Calculated properties

## isolated Co adatom on Cu(100) whose top layer contains Mn at a fraction of 1/4
DFT (PBEsol) results
remark: the added element's arrangement is assumed
distance to the nearest Mn atom (at its lowest site): 2.22 Å
height above the clean surface's outermost atom (at its lowest site): 1.32 Å
Bader charge (at its lowest site): -0.06 e
magnitude of its Hirshfeld spin moment (at its lowest site): 1.81 μB